{"compound": "ordered Cu2Zn0.5Hg0.5SnSe3Te", "space_group": "Cm", "system": "uniaxially strained by +1.5% along [010]", "method": "HSE06 hybrid DFT", "theoretical E_gap [eV]": 0.42}
{"compound": "melilite-type Sr2MnGe2OS6", "system": "NSP calculation", "method": "r2SCAN+rVV10", "E − EFM (FM-initialized reference) [meV per Mn atom]": 3098}
{"compound": "Sn4SbAs2", "space_group": "P1", "method": "DFT-LDA", "remark": "doubtful: it includes the strain energy of another functional's geometry", "energy relative to the ordered I-42m structure [meV per atom]": 10.61}
{"compound": "Al3Sb2As", "space_group": "Cmcm", "system": "uniaxially strained by -1.2% along [001]", "method": "PET-MAD-S 1.6 (machine-learned potential)", "strain-induced change in total energy [meV per atom]": 0.804, "longitudinal stress in uniaxial tension (+) or compression (−) [GPa]": -0.948}